At the r2SCAN+rVV10 level, the band of the bend of OH bonded to Si (the 3rd highest in wavenumber of 3 such; 4 modes per cell) at the reacting site before the step O-H* + SiMe3Cl → O-SiMe3* + HCl on amorphous SiO2 with 4.1 OH per nm² (1.5 nm² cell) (remark: such values missed their lab check in r2SCAN+rVV10; one small patch, and a learned potential made the glass) shows a harmonic wavenumber of the band's lowest mode of 848 cm-1 and a harmonic wavenumber of the band's highest mode of 919 cm-1. According to r2SCAN+rVV10, the band of the Si-H stretch of SiH bonded to three Si (5 modes per cell) at the reacting site before the step Si-H* + SiMe3(NMe2) → Si-SiMe3* + HNMe2 on Si(111) slab with a single H atom adsorbed on every top-layer atom (1.2 nm² per periodic cell) has a harmonic wavenumber of the band's lowest mode of 2144 cm-1 and a harmonic wavenumber of the band's highest mode of 2151 cm-1.